First-principles data

InGaZnO₄ (amorphous), O atom (bonded to 2 Ga and 1 Zn; 2.96 Å from the defect) at an O vacancy holding one H (charge +1; as H on metal; the missing O was bonded to 1 In, 1 Ga and 2 Zn; nearest metals Ga at 1.9 Å, In at 2.3 Å, Zn at 2.6 Å, Zn at 3.1 Å and In at 3.6 Å) by LAK on r2SCAN geometries (remark: such values missed their lab check; a learned potential made the glass; includes a lasting rearrangement of the glass; the sign means little, as η is near 1) → ¹⁷O QCC (C_Q) 3.88 MHz